First-principles data

tetragonal ZnIrNbO6 [No. 102] was studied in r2SCAN, where its per-atom electron population of the occupied O(2p) states equals 4.9 and its occupied O 2p band center relative to the valence band maximum equals -3.95 eV.
tetragonal MgTiAuIn [No. 99] was studied in r2SCAN, where its per-atom electron population of the occupied Ti(3d) states equals 2.9, its occupied Ti 3d band center relative to the Fermi level equals -1.66 eV, its per-atom electron population of the occupied Au(5d) states equals 9.7, its occupied Au 5d band center relative to the Fermi level equals -5.35 eV, its per-atom electron population of the occupied In(5s) states equals 1.3 and its occupied In 5s band center relative to the Fermi level equals -5.98 eV.
Within r2SCAN, hexagonal HfTiCAs [No. 186] is found to have a per-atom electron population of the occupied Hf(5d) states of 3.0, a per-atom electron population of the occupied Ti(3d) states of 2.8, an occupied Ti 3d band center relative to the Fermi level of -2.48 eV, a per-atom electron population of the occupied C(2p) states of 3.4, an occupied C 2p band center relative to the Fermi level of -3.32 eV and a per-atom electron population of the occupied As(4s) states of 1.5.
Within r2SCAN, monoclinic HfZr2NiPd3As4 [No. 6] is found to have a per-atom electron population of the occupied Pd(4d) states of 9.2, an occupied Pd 4d band center relative to the Fermi level of -3.86 eV, a per-atom electron population of the occupied As(4s) states of 1.5, an occupied As 4s band center relative to the Fermi level of -12.11 eV, a per-atom electron population of the occupied As(4p) states of 3.7 and an occupied As 4p band center relative to the Fermi level of -4.21 eV.
monoclinic Pu4Sb2AsN2 [No. 12] was studied in r2SCAN, where its per-atom electron population of the occupied N(2p) states equals 3.7 and its occupied N 2p band center relative to the Fermi level equals -3.48 eV.
Within r²SCAN+U, cubic KSrFeCmO6 [No. 216] is found to have a per-atom electron population of the occupied K(3p) states of 6.0, an occupied K 3p band center relative to the Fermi level of -11.31 eV, a per-atom electron population of the occupied Fe(3d) states of 5.6, an occupied Fe 3d band center relative to the Fermi level of -5.77 eV, a Cm 6d electron count per atom (filled states) of 1.6 and a centre of gravity of the filled curium 6d states with respect to the Fermi energy of -3.11 eV.
Within r²SCAN+rVV10, NaCl-type mercury telluride is found to have a per-atom electron population of the occupied Hg(5d) states of 9.9, an occupied Hg 5d band center relative to the Fermi level of -7.04 eV, a per-atom electron population of the occupied Te(5s) states of 2.0, an occupied Te 5s band center relative to the Fermi level of -11.27 eV, a per-atom electron population of the occupied Te(5p) states of 4.7 and an occupied Te 5p band center relative to the Fermi level of -2.58 eV.
Within r2SCAN, rhombohedral ScPd3Ga3 [No. 148] is found to have a per-atom electron population of the occupied Ga(4p) states of 2.1 and an occupied Ga 4p band center relative to the Fermi level of -3.65 eV.
monoclinic PaVO4F [No. 12] was studied in r2SCAN, where its per-atom electron population of the occupied Pa(6d) states equals 1.4, its occupied Pa 6d band center relative to the valence band maximum equals -6.03 eV, its per-atom electron population of the occupied Pa(5f) states equals 1.4, its occupied Pa 5f band center relative to the valence band maximum equals -4.60 eV, its per-atom electron population of the occupied V(3d) states equals 3.0 and its occupied V 3d band center relative to the valence band maximum equals -4.31 eV.
monoclinic Ca4GaSn [No. 15] was studied in r2SCAN, where its per-atom electron population of the occupied Ga(4s) states equals 1.6, its occupied Ga 4s band center relative to the Fermi level equals -5.81 eV, its per-atom electron population of the occupied Ga(4p) states equals 3.5, its occupied Ga 4p band center relative to the Fermi level equals -1.19 eV, its per-atom electron population of the occupied Sn(5s) states equals 1.7 and its occupied Sn 5s band center relative to the Fermi level equals -7.22 eV.
MgAu4Zn2Al [R-3m] was studied in r2SCAN, where its per-atom electron population of the occupied Au(5d) states equals 9.7, its occupied Au 5d band center relative to the Fermi level equals -5.45 eV, its per-atom electron population of the occupied Zn(3d) states equals 10, its occupied Zn 3d band center relative to the Fermi level equals -8.02 eV, its per-atom electron population of the occupied Al(3p) states equals 2.9 and its occupied Al 3p band center relative to the Fermi level equals -4.61 eV.
monoclinic Li3Ni4O8 [No. 12] was studied in r²SCAN+U, where its per-atom electron population of the occupied Ni(3d) states equals 8.0, its occupied Ni 3d band center relative to the valence band maximum equals -3.94 eV, its per-atom electron population of the occupied O(2p) states equals 5.0 and its occupied O 2p band center relative to the valence band maximum equals -3.61 eV.